Computed values

ScTiGe4(010) surface in Amm2, No. 38, 7.5 Å film; HSE06; calculated band-gap energy: 0.0 eV
PbMnBr4 in P2/m, sheet, 1 layer; r2SCAN+D3(BJ); calculated band-gap energy: 3.2 eV
Sc5GeTe4 in I4/m, No. 87; HSE03; calculated band-gap energy: 0.0 eV
Ni2BiSbAs2 in P21, No. 4; SCAN; calculated band-gap energy: 0.0 eV
Ba2MgBi2 in Cmc21, (100) surface, 5.0 Å film; HSEsol; calculated band-gap energy: 1.4 eV
SnGe4S2Te3(11-20) surface in R3m, No. 160, 6.1 Å film; HSE06; calculated band-gap energy: 1.1 eV
CuAl2-type CuIn2; HSE06; calculated band-gap energy: 0.0 eV
PtNi6(11-20) surface in R-3m, No. 166, 3.8 Å film; PBEsol; calculated band-gap energy: 0.0 eV
CdS in R3m, (11-20) surface, 8.2 Å film; r2SCAN; calculated band-gap energy: 2.2 eV; vs expt.: bulk CdS (hexagonal, P63mc): band gap = 2.42 eV
Ca2MgAu(110) surface in P4/mmm, No. 123, 5.1 Å film; sX-LDA; calculated band-gap energy: 0.0 eV
Sc4Zr5 in I4/mmm; HISS; calculated band-gap energy: 0.0 eV
Mg2CdZnSe4(010) surface in Cm, No. 8, 8.3 Å film; HISS; calculated band-gap energy: 3.6 eV